Computed values

We ran SevenNet-0 (machine-learned potential) on SnSi$_{7}$C$_{8}$ (space group R3m) and found that its shear modulus (VRH average) is 106.4 GPa, its modulus of elasticity (Hill average) is 268.9 GPa, its C$_{11}$ is 332.3 GPa, its C$_{12}$ is 119.2 GPa, its C$_{13}$ is 104.6 GPa and its C$_{33}$ is 386.1 GPa.
When Cu$_{2}$HgSiS$_{2}$TeSe (space group P1) is calculated with PET-OMat-S (machine-learned potential), the volume is 22.6 Å^3/atom.
When AgNCO (space group P2$_{1}$/m) is calculated with DD-RSH-CAM, the calculated max. energy gap near E$_{F}$ is 5.928 eV and the calculated ε(lowest unoccupied) − ε(highest occupied) is 5.928 eV.
When MnCr$_{2}$TeO$_{8}$ (space group Cmmm) is calculated with r²SCAN (remark: not the ground state), the density of states within about 0.4 eV of the Fermi energy is 0.199 states/eV per atom, the spin polarisation in the vicinity of the Fermi level is 91.33 % and the highest spin moment of any atom is 2.915 μB.
When a neutral Ca vacancy (next to 6 Ca and 6 Sr) in Sr2Ca4La (space group P3m1) (28-atom cell) is calculated with r²SCAN, the density of states within about 0.4 eV of the Fermi energy is 1.337 states/eV per atom.
We ran rVV10 on a two-dimensional crystal of Sn$_{2}$Pt$_{2}$SSe$_{7}$ (space group Cm) (1 layer) and found that its ΔE$_{f}$ is -0.25 eV/atom.
When a neutral native germanium interstitial in PdNi$_{7}$Ge$_{2}$Si$_{6}$ (space group Pm) (32-atom cell) is calculated with MGGAC, the density of states within about 0.4 eV of the Fermi energy is 0.306 states/eV per atom.
When Pb$_{2}$CdS$_{3}$ (space group Cmcm) is calculated with r2SCAN+SOC, the calculated energy gap is 0.72 eV.
When LaPdRh3Hg (space group R3m) is calculated with PBEsol+SOC, the density of states within about 0.4 eV of the Fermi energy is 1.187 states/eV per atom.
When SrLaAuIn (space group F$\bar{4}$3m) is calculated with HSE12s, the density of states within about 0.4 eV of the Fermi energy is 0.581 states/eV per atom.
When V$_{2}$WMo$_{2}$ (space group R$\bar{3}$m) is calculated with HSE06, the calculated energy gap is 0.00 eV.
We ran PET-OMat-S (machine-learned potential) on a neutral vacancy on the indium sublattice (site 1 of 3) in In$_{5}$GaSb$_{6}$ (space group P1) (36-atom cell, from the pure elements) and found that its E$_{form}$ is 2.02 eV.
We ran r²SCAN on rhenium on the vanadium site in CsCl-type VRu (1 in 16) and found that its substitution energy is 0.95 eV.
When CsMnInCl6 (space group P312) is calculated with r²SCAN, the net magnetization is 0.56 μ_B/atom.
We ran r2SCAN+D3(BJ)-ATM+SOC on the HfZrAg (100) surface (space group I4mm) (4.8 Å film) and found that its E$_{vac}$ − E$_{F}$ is 3.62 eV.
We ran PBEsol on the ScCoTiSi$_{2}$ (010) surface (space group C2/m) (5.8 Å film) and found that its E$_{vac}$ − E$_{F}$ is 4.16 eV.